DFT results

We ran band alignment (HSE06, as a correction to r²SCAN+rVV10) on the (201̄) cadmium(II) chloride surface (space group C2/m) (against: Si) and found that its barrier for electrons from silicon by HSE06 is 0.02 eV, its barrier for holes from silicon by HSE06 is 3.26 eV and its limiting barrier from silicon by HSE06 is 0.02 eV.